We ran r2SCAN+rVV10 on diamminenickel(II) iodide (Cm) and found that its density is 3.57 g/cm^3 and its atomisation energy per atom is 3.27 eV atom⁻¹. We ran an optimally tuned hybrid on dipotassium dicarbonate (C2) and found that its calculated band gap Eg is 9.69 eV. When KVF3 (P63/mmc) is calculated with r2SCAN+U, the density is 3.18 g/cm^3 and the E_compound − E_competing phases is 113 meV atom⁻¹. When CsPdThCl7 (Pm) is calculated with r2SCAN+rVV10, the average volume per atom is 30.0 Å³/atom. When LaPdZn4Si2 (P4/mmm) is calculated with r2SCAN, the average volume per atom is 17.9 Å³/atom. When Cs3Sb2Te3 (P-1) (no spin) is calculated with r2SCAN+rVV10, the formation energy is -0.77 eV atom⁻¹. When aluminium hydride (R-3c) is calculated with HSE06, the formation energy is -0.04 eV atom⁻¹. Measurements on it find a formation enthalpy of -2.75 kcal/mol (hexagonal, 298 K). We ran r2SCAN+U on CrRuF8 (P-1) and found that its net magnetic moment μ is 0.00 μB/atom. When TlFeS2 (Ima2) (transition: Néel) is calculated with r2SCAN linear response, mean field, the Néel temperature in the mean-field approximation (linear response) is 1635 K. When manganese diiodide (P42/nmc) is calculated with r2SCAN+rVV10, the formation energy is -0.77 eV atom⁻¹. As measured, MnI2 (P-3m1) has a formation enthalpy of -58 kcal/mol (298 K). We ran HSE06 on ScMgIn (F-43m) and found that its calculated band gap Eg is 0.32 eV. We ran HSEsol on NaSrAs (P-62m) and found that its formation energy is -0.99 eV atom⁻¹.